DFT results

compound; case; theory; remark; overall reaction energy per removed atom [eV]
fluorinated α-Al2O3(0001), with 15.3 F per nm²; reaction Al* + 3 F* + 3 H(Me2amd)(g) → Al vacancy + Al(Me2amd)3(g) + 3 HF(g) (Me2amd = N,N'-dimethylacetamidinate) at a top Al atom (originally bonded to 3 O and 3 F), 1.37 nm² cell; RPBE//r2SCAN+rVV10; r2SCAN+rVV10 missed its lab check on which materials etch; 4.00